Simulation summary

r2SCAN+rVV10 run on polar o-ZrO2 co-doped with cation-site Sc (6.25%) and anion-site H (3.12%), unstressed, one Zr30Sc2O62H2 special quasi-random structure, single-domain, long axis labelled 1, positive 3 along the polarization relative to the fluorite parent phase (remark: not checked against measurements) finished: elastic constant C44 = 83 GPa, elastic constant C55 = 86 GPa, elastic constant C66 = 120 GPa
rev-vdW-DF2 run on bare hexagonal La2O3(0001), ordered monolayer of the amine C10H6F17N (R-NH2 → RNH2*, R = 1H,1H,2H,2H-perfluorodecyl), molecular coverage 2.49 nm⁻², 1 per periodic cell (remark: not checked against measurements) finished: reaction energy per molecule (from the uncoated surface and the gas, negative if favourable) = -1.32 eV, reaction energy per area (from the uncoated surface and the gas, negative if favourable) = -3.3 eV/nm²
DD-r2SCAN run on diamond cubic Si, complex formed by platinum at a substitutional site and germanium at a substitutional site, net spin moment: 1 μB for charge +1, 0 μB for charge 0 (remark: the spin is unsure; the pair isn't bound at some charges) finished: mass-weighted displacement ΔQ between the charge states (+1/0) = 3.01 amu^½ Å, largest displacement of an atom between the charge states (+1/0) = 0.19 Å
r2SCAN+rVV10 run on TiO2 in non-crystalline form, reaction Ti-O + HBr → Ti-Br + H-O of one molecule with one Ti-O bond, one 1.74 Å bond taken as typical, in a 165° Ti–O–Ti linkage with 6 O on the attacked Ti and 2 Ti on the leaving-group O, once the product has formed (remark: a learned potential made the glass; other bonds change too; the molecule splits at another bond first; the attacked bond doesn't fully break) finished: Bader charge of the attacked Ti = 2.28 e, Bader charge of the leaving O = -1.22 e, Bader charge of the molecule's Br = -0.53 e, Bader charge of the transferred H = 0.68 e
r2SCAN+rVV10 run on a-InGaZnO4 (6.9 OH/nm²), band of the Ga-O stretch of O bonded to Ga and Si (mixed with the symmetric Si-C stretch of CH3 bonded to Si; Si-O stretch of O bonded to Ga and Si; one mode per cell) at the reacting site before the step O-H* + O-SiMe2(NMe2)* → (O)2SiMe2* + HNMe2 (earlier: SiMe2(NMe2)2 binds at O-H and loses NMe2 as HNMe2), slab model with a cell area of 1.2 nm² (remark: not checked against measurements; one small patch, and a learned potential made the glass) finished: infrared intensity (per cell, field normal to the surface) = 2.0 km/mol
r2SCAN+rVV10 run on MFM capacitor at V = 0 (film: Pca21 Hf0.5Zr0.5O2 (001), both electrodes: Ag (111)), 8 cation planes thick, ordered alloy, fcc Ag strained to fit the film, abrupt single-domain model, polarization counted from cubic fluorite, polarized from bottom to top, with one O moved from the film's outermost layer into the electrode at the bottom interface, one per 79 Å², neutral cell, planes counted from the interface that the polarization points away from (remark: not checked against measurements) finished: mean cation Bader charge in cation plane 1 = 2.54 e, mean cation Bader charge in cation plane 2 = 2.66 e, mean cation Bader charge in cation plane 3 = 2.67 e, mean cation Bader charge in cation plane 4 = 2.67 e, mean cation Bader charge in cation plane 5 = 2.67 e, mean cation Bader charge in cation plane 6 = 2.67 e
r2SCAN on HSE06 geometries run on β-Ga2O3 (#12), complex formed by a tin-for-gallium substitution and a carbon-for-oxygen substitution, charge 0, spin 1/2, on the Ga site with 6 O at a mean 2.00 Å and the O site with 3 Ga at a mean 1.87 Å, about Cs symmetry, nucleus: O with 3 Ga at 1.84 to 1.96 Å, 2.75 Å from the atom with the most spin (remark: this charge is never the stable one; in a test radical the isotropic part was over 25% off the all-electron value) finished: isotropic ¹⁷O hyperfine coupling a = -33.7 MHz, axial ¹⁷O hyperfine coupling b (A∥ = a + 2b) = -8.25 MHz
r²SCAN run on amorphous multicomponent oxide with In, Ga and Zn cations in a mole ratio of 3:1:1, O atom (bonded to 3 In; 3.91 Å from the defect) at an O vacancy (charge +2; the missing O was bonded to 2 In and 2 Zn; nearest metals Zn at 2.1 Å, In at 2.2 Å, In at 2.4 Å, Zn at 3.1 Å and In at 3.8 Å) (remark: such values missed their lab check; a learned potential made the glass) finished: quadrupole coupling C_Q of ¹⁷O = 5.06 MHz, field-gradient asymmetry η = 0.16
PBEsol run on cubic CdTe, complex formed by a missing tellurium atom and a phosphorus-for-tellurium substitution, in the lowest-lying minimum on its diffusion path (remark: not checked against measurements) finished: relaxation volume (charge +1, Fermi level at the valence band top) = 9.7 Å³, relaxation volume (charge +1, Fermi level at the conduction band bottom) = 21.0 Å³
RPBE on r2SCAN geometries run on RuSi (#221), vacancy-mediated potassium diffusion, at a Si lattice site with a paired Si vacancy, rich limits bounded by the pure elements or by spontaneously forming vacancies, no competing compounds included (remark: the same calculation in r2SCAN missed its lab check; may not be converged with the cell's size; diffusion in real samples may be far faster) finished: activation energy of diffusion with equilibrium vacancies (Ru-rich) = 1.80 eV, activation energy of diffusion with equilibrium vacancies (Si-rich) = 2.27 eV
PBE0-D3(BJ)/SMD//B3LYP-D4 with no outer waters run on the aqueous conversion of [Sn(C2H6O7P2)(OH)(H2O)]⁻ (distorted seesaw, singlet, ligand bound by 2 phosphoryl O, protonated at alcohol O and phosphoryl O ×2) to [Sn(C2H6O7P2)(OH)]⁻ (trigonal pyramidal, singlet, ligand bound by 2 phosphoryl O, protonated at alcohol O and phosphoryl O ×2), balanced by liquid water; ligand, in any protonation state: 1-hydroxyethane-1,1-diphosphonate (remark: not checked against measurements) finished: standard Gibbs energy change at 25 °C = -6.2 kJ/mol
optB88-vdW//rev-vdW-DF2 run on IrCp adsorbed on Ir(100) (remark: the same calculation in rev-vdW-DF2 missed its lab check) finished: formation energy (against Ir(s), CH4(g) and H2(g)) = 3.88 eV
PBEsol on rescaled r2SCAN geometries (VASP) run on Al3Sc (#221), Cu_Al at the (111) CTB, twinned by reflection, its bulk site taken as zero (remark: not checked against measurements) finished: site energy (0.0 Å from the fault's middle, beside 8 Al and 4 Sc) = -0.107 eV, site energy (2.3 Å from the fault's middle, beside 8 Al and 4 Sc) = 0.032 eV
RPBE on r2SCAN geometries run on (111) surface of aluminum, initially bare, with 7.3 oxygen atoms added per square nanometer, recoil ejection of O from the surface, topmost O, bonded to 3 Al atoms of the slab, initial velocity along the outward normal, 0.83 nm² supercell, T = 0 K (remark: the same calculation in r2SCAN missed its lab check on differences between elements' cohesive energies) finished: frozen-atom removal energy (to take neutral O far away with every atom frozen) = 7.58 eV
RPBE at r2SCAN's lattice run on alpha-Al2O3 (R-3c), interstitial Al, charge +3, S6 symmetry, atom: the defect's Al, with 6 O and 2 Al as neighbours finished: single-atom (Einstein) wavenumber (stiffest axis, with all other atoms held) = 639 cm-1
LAK on r2SCAN geometries run on amorphous In-Ga-Zn oxide (In:Ga:Zn = 2:3:1), H atom (neighbours Ga at 1.61 Å (which has 3 O), In at 2.08 Å (5 O); nearest O at 2.65 and 2.67 Å) at an O vacancy with one H 3.3 Å away (charge 0; as H on metal; the missing O was bonded to 2 In, 1 Ga and 1 Zn; the metals nearest to the vacant site are In at 1.9 Å, In at 2.0 Å, In at 2.6 Å, In at 2.8 Å and Ga at 3.4 Å) (remark: a learned potential made the glass; this form is never the stable one in HSE06) finished: net s spin on the atom (in its PAW sphere) = 0.002 electrons
r2SCAN ΔSCF on r2SCAN+rVV10 geometries run on clean W(110), N atom (bonded to 3 C, and to W of the surface) of intact adsorbed NEt3, surface coverage 0.88 nm⁻² (remark: its lab check passed, but had no case like this) finished: core-level N 1s binding energy (from the Fermi level, calibrated to one measured line) = 400.04 eV
r²SCAN run on AlInP2 (#115), ruthenium-for-indium substitution finished: Bader charge of the Ru atom (defect charge +1) = 0.25 e, Bader charge of the Ru atom (defect charge 0) = 0.23 e
r2SCAN on r2SCAN+rVV10 geometries run on freestanding (111)-oriented monoclinic Hf0.5Zr0.5O2 (P21/c) thin film with a thickness of 6 cation layers, Gd-doped on Hf sites, 2 Gd and 1 O vacancy per 49 Å² cell, Hf and Zr alternating by plane, bare, dopants in the outermost cation layer (remark: the same calculation in r2SCAN+rVV10 missed its lab check) finished: segregation energy from the film's middle (negative if favorable) = -1.075 eV per Gd
r2SCAN on HSE06 geometries run on C (Fd-3m), Pt on C's site, charge -1, spin 3/2, about Td symmetry, nucleus: Pt with 4 C at 1.88 Å, part of the defect and with the most spin (remark: transition-metal guests' couplings missed their lab check; much of the isotropic part may be the PAW potential's error; the orbital term is left out, and may be large; in a test radical the isotropic part was over 25% off the all-electron value) finished: isotropic ¹⁹⁵Pt hyperfine coupling a = -650 MHz
r²SCAN run on aluminum substituted on an Mo site at the coincidence interface of tetragonal MoSi2(110) with Si-terminated 3C-polytype SiC(111), solute at an Mo site, 1.4 Å from the interface plane, 0.71 nm² of interface per solute atom, matching 4:9 surface unit cells, rotated 0.1°, SiC at -2% and -2.3% strain (remark: not checked against measurements; an idealized interface, with no sites tried inside the SiC) finished: segregation energy from a substitutional site in bulk MoSi2 (negative if bound) = -1.12 eV
PBE0-D3(BJ) on r2SCAN+rVV10 geometries run on densified vitreous SiO2, reaction Si-O + HCl → Si-Cl + H-O of one molecule with one Si-O bond, single 1.64 Å bond picked for low TS energy, attacked Si 4-fold coordinated by O, leaving O 2-fold coordinated by Si, bond angle at that O 133° (remark: not checked against measurements; the glass is a bond-switching model) finished: energy of the molecule beside the bond before it reacts (relative to the free gas and the empty glass) = 0.06 eV
collision-limit rate theory on ωB97M-V//ωB97X-D3(BJ) run on homogeneous gas reaction in which HfHF3 and BH3 swap ligands to yield HfH2F2 and BH2F (remark: not checked against measurements; no saddle was found, and the real rate may be far lower; the pair may be trapped as a complex) finished: log10 of an upper bound on the reaction probability per collision (100 °C, high-pressure limit) = -10.5, log10 of an upper bound on the reaction probability per collision (200 °C, high-pressure limit) = -8.1, log10 of an upper bound on the reaction probability per collision (300 °C, high-pressure limit) = -6.6, log10 of an upper bound on the reaction probability per collision (400 °C, high-pressure limit) = -5.5
LDA run on tetragonal P42/nmc Hf0.5Zr0.5O2 with Ho substituting 12.5% of the cation sites and charge-compensating vacancies on 3.12% of the O sites, unstressed, disorder represented by a single Hf14Zr14Ho4O62 quasirandom cell (remark: the same calculation in r2SCAN+rVV10 missed its lab check) finished: mean static permittivity (at fixed strain) = 31.1, lowest principal static permittivity (at fixed strain) = 25.8, middle principal static permittivity (at fixed strain) = 33.4, highest principal static permittivity (at fixed strain) = 34.2